DFT results

PET-MAD-S 1.6 (machine-learned potential) gives ordered W₀.₅Mo₀.₅Si₂ (Cmmm, orthorhombic) a minimum optical phonon frequency ω_min at the Γ point (imaginary modes negative) of 196.2 cm⁻¹.
PET-OMat-S (machine-learned potential) gives the titanium manganese silicide TiMnSi₂ (Pmn2₁, orthorhombic) a minimum optical phonon frequency ω_min at the Γ point (imaginary modes negative) of 130.0 cm⁻¹.
PET-OMat-S (machine-learned potential) predicts that ordered MnGa₀.₅Al₀.₅ (Pmmm, orthorhombic) has a minimum optical phonon frequency ω_min at the Γ point (imaginary modes negative) of 158.5 cm⁻¹.
SevenNet-l3i5 (machine-learned potential) gives the Ru-Co-Ni-Al compound Ru₂CoNi₃Al₆ (Cmmm, orthorhombic) a minimum optical phonon frequency ω_min at the Γ point (imaginary modes negative) of 110.8 cm⁻¹.
PET-OMat-S+D3(BJ) (machine-learned potential) predicts that ordered HfS₀.₅Se₁.₅ (C2/m, monoclinic) has a minimum optical phonon frequency ω_min at the Γ point (imaginary modes negative) of 46.40 cm⁻¹.
SevenNet-0 (machine-learned potential) gives the Mn-Cu-In-Al compound MnCuInAl (P4mm, tetragonal) a minimum optical phonon frequency ω_min at the Γ point (imaginary modes negative) of 79.88 cm⁻¹.
Tersoff (force field) predicts that Si₉C (R3m, rhombohedral) has a minimum optical phonon frequency ω_min at the Γ point (imaginary modes negative) of 92.84 cm⁻¹.
rVV10 gives Ge2SSe (P21/m) a minimum optical phonon frequency ω_min at the Γ point (imaginary modes negative) of 29.75 cm⁻¹.
PBE+D3(BJ) predicts that Cu2WP2Cl2 (Fmm2) has a minimum optical phonon frequency ω_min at the Γ point (imaginary modes negative) of 53.23 cm⁻¹.
DFT (PBEsol) gives AuCu3Sn4 (P-3m1) a minimum optical phonon frequency ω_min at the Γ point (imaginary modes negative) of 58.25 cm⁻¹.
PET-MAD-S 1.6 (machine-learned potential) gives the Ta-V-Ru compound TaVRu₂ (P4/mmm, tetragonal) a minimum optical phonon frequency ω_min at the Γ point (imaginary modes negative) of 80.25 cm⁻¹.
PET-OMAD-S (machine-learned potential) gives the gold indium telluride AuInTe₂ (R3m, rhombohedral) a minimum optical phonon frequency ω_min at the Γ point (imaginary modes negative) of 21.92 cm⁻¹.
PET-OMat-S (machine-learned potential) gives the vanadium tungsten silicide VWSi₄ (Cmmm, orthorhombic) a minimum optical phonon frequency ω_min at the Γ point (imaginary modes negative) of 174.5 cm⁻¹.
PET-OMAD-S (machine-learned potential) predicts that ordered RuGe₀.₅Si₀.₅ (P2₁, monoclinic) has a minimum optical phonon frequency ω_min at the Γ point (imaginary modes negative) of 124.4 cm⁻¹.
DFT-LDA gives Pb₃S₂Se (P3̄m1, trigonal) (remark: doubtful) a minimum optical phonon frequency ω_min at the Γ point (imaginary modes negative) of 15.17 cm⁻¹.
PET-OMAD-S (machine-learned potential) predicts that In5P3Sb2 (I-4m2) has a minimum optical phonon frequency ω_min at the Γ point (imaginary modes negative) of 33.87 cm⁻¹.
PET-OMat-S (machine-learned potential) predicts that the V-Mo-Ni compound VMoNi₄ (C2/m, monoclinic) has a minimum optical phonon frequency ω_min at the Γ point (imaginary modes negative) of 133.9 cm⁻¹.
PET-OMat-S (machine-learned potential) predicts that the Pt-Ni-Al compound PtNiAl₂ (Pmn2₁, orthorhombic) has a minimum optical phonon frequency ω_min at the Γ point (imaginary modes negative) of 76.01 cm⁻¹.
PET-OMat-S (machine-learned potential) predicts that MgSnCTe (R3m, rhombohedral) has a minimum optical phonon frequency ω_min at the Γ point (imaginary modes negative) of 51.35 cm⁻¹.
SevenNet-l3i5 (machine-learned potential) gives ordered In₀.₈Al₀.₂Sb (Cm, monoclinic) a minimum optical phonon frequency ω_min at the Γ point (imaginary modes negative) of 32.10 cm⁻¹.
DFT (PBEsol) predicts that WGeSi (P4/nmm, tetragonal) has a minimum optical phonon frequency ω_min at the Γ point (imaginary modes negative) of 125.4 cm⁻¹.
MACE-MPA-0 (machine-learned potential) predicts that the hafnium nickel gallium arsenide HfNi₂GaAs (I4mm, tetragonal) has a minimum optical phonon frequency ω_min at the Γ point (imaginary modes negative) of 77.98 cm⁻¹.
DFT (PBEsol) predicts that SrSi2 (P-3m1) has a minimum optical phonon frequency ω_min at the Γ point (imaginary modes negative) of 156.5 cm⁻¹.
EAM (force field) gives the Au-Cu compound Au₂Cu₃ (C2/m, monoclinic) a minimum optical phonon frequency ω_min at the Γ point (imaginary modes negative) of 77.93 cm⁻¹.